Calculated properties

Within DFT (LDA), Mg2YPd [Cmcm] is found to have a density of states within about 0.4 eV of the Fermi energy of 0.579 states/eV per atom.
Within DFT-r2SCAN, a neutral W-on-Ni antisite in Ni2W [No. 191] (supercell size: 36 atoms) (remark: doubtful) is found to have a density of states within about 0.4 eV of the Fermi energy of 0.779 states/eV per atom.
Within r²SCAN+D3(BJ)-ATM, IrRuO4 [No. 65] is found to have a density of states within about 0.4 eV of the Fermi energy of 0.453 states/eV per atom.
Ir5ZrP [No. 123] was studied in DFT-r2SCAN, where its density of states within about 0.4 eV of the Fermi energy equals 0.524 states/eV per atom.
Within DFT (LDA), CaAg8Zn4 [C2/m] is found to have a density of states within about 0.4 eV of the Fermi energy of 0.341 states/eV per atom.
Within DFT (LDA), an Ag dopant on a Pd site (13-fold site) in Pd3Ge [No. 140] (1-in-24 replacement) is found to have a density of states within about 0.4 eV of the Fermi energy of 0.304 states/eV per atom.
Within WC, a Pb dopant on a Si site in Sc3SiC [No. 221] (1-in-8 replacement) is found to have a density of states within about 0.4 eV of the Fermi energy of 0.434 states/eV per atom.
A Fe dopant on a Co site in Co2TiP2 [No. 164] (25% Fe substitution) was studied in DFT (LDA), where its density of states within about 0.4 eV of the Fermi energy equals 0.805 states/eV per atom.
Within DFT-PBEsol, a neutral In vacancy (site 1 of 2) in AgIn [P6/mmm] (36-atom cell) is found to have a density of states within about 0.4 eV of the Fermi energy of 0.342 states/eV per atom.
Within r²SCAN-L, Zn substituting for Cu in Rh2CuSi [Fm-3m] (1 in 8) is found to have a density of states within about 0.4 eV of the Fermi energy of 0.381 states/eV per atom.
A neutral missing C atom (next to 5 Hf and 1 Zr) in Zr2Hf3C2N3 [No. 107] (supercell size: 50 atoms) was studied in DFT-r2SCAN, where its density of states within about 0.4 eV of the Fermi energy equals 0.252 states/eV per atom.
Within BEEF-vdW, Ni2GaP [P21/c] is found to have a density of states within about 0.4 eV of the Fermi energy of 0.333 states/eV per atom.